First-principles data

At the HSE06 level, RbCoCl3 (space group Pm-3m) shows a net magnetization of 0.00 μB per atom.
According to r2SCAN, RbGe3NbO9 (space group P-6c2) has a net magnetization of 0.00 μB per atom.
At the r²SCAN+U level, KNiCoF6 (space group P4mm) shows a net magnetization of 0.00 μB per atom.
According to r²SCAN+rVV10, La4Cu3Sb5As3 (space group Pmm2) has a net magnetization of 0.00 μB per atom.